Calculated properties

compound & symmetry & theory & result \\
\hline
Y4RhBi & P2_1/m & r²SCAN & μ0M 0.022 T; spin polarization of the density of states at the Fermi level -4 % \\
Cu3Cr4Se8 & Imm2 & r²SCAN & μ0M 0.44 T; spin polarization of the density of states at the Fermi level 64 % \\
Y4CuGa & C2/c & r²SCAN & μ0M 0.094 T; spin polarization of the density of states at the Fermi level 26 % \\
Mn3Ru4Ga & Pmmm & r²SCAN & μ0M 0.37 T; spin polarization of the density of states at the Fermi level 11 % \\
CsInPuSe3 & P21/m & r²SCAN+rVV10 & μ0M 0.26 T; spin polarization of the density of states at the Fermi level 87 % \\
Mn3O2F6 & Pc & r²SCAN+U & μ0M 1.03 T \\
Sr2ZnSbO6 & P2_1/c & r²SCAN & μ0M 0.092 T; spin polarization of the density of states at the Fermi level -93 % \\
V5Cr4Ir & P4/mmm & r²SCAN & μ0M 0.11 T; spin polarization of the density of states at the Fermi level -66 % \\
K8PuO6 & R-3 & r²SCAN+rVV10 & μ0M 0.064 T \\
Mn5Sn(PO4)6 & P1 & r²SCAN+U & μ0M 0.13 T \\
Tl2TcBrCl6 & P1 & r²SCAN+rVV10 & μ0M 0.077 T \\
MnRhAl2 & P4/mmm & r²SCAN & μ0M 0.56 T; spin polarization of the density of states at the Fermi level -14 % \\
Ti5NbC4 & C2/m & r²SCAN & μ0M 0.060 T; spin polarization of the density of states at the Fermi level 23 % \\
K2NiNp3O12 & C2/m & r²SCAN & μ0M 0.11 T \\
BaMnV2O8 & P-3 & r²SCAN+U & μ0M 0.21 T \\
C26H16CuN4O4 & P-1 & r²SCAN+rVV10 & μ0M 0.022 T \\
Y3RuSn3 & C2/m & r²SCAN & μ0M 0.025 T; spin polarization of the density of states at the Fermi level -10 % \\
Sc4CuC2Sb & P-6m2 & r²SCAN & μ0M 0.069 T; spin polarization of the density of states at the Fermi level 14 % \\
Gd5Ge3O & P6_3/mcm & r²SCAN & μ0M 2.10 T; spin polarization of the density of states at the Fermi level 90 % \\
FePd7 & Fm-3m & r²SCAN & μ0M 0.60 T; spin polarization of the density of states at the Fermi level -76 % \\
Mg2Ni3Rh & P63/mmc & r²SCAN & μ0M 0.22 T; spin polarization of the density of states at the Fermi level -39 % \\
Cs3SrPu2Br9 & P-3m1 & r²SCAN+rVV10 & μ0M 0.23 T; spin polarization of the density of states at the Fermi level 91 % \\
HgPuO4 & P2_1/c & r²SCAN+U & μ0M 0.23 T \\
Zr2Cr3Si & Cmcm & r²SCAN & μ0M 0.30 T; spin polarization of the density of states at the Fermi level -17 % \\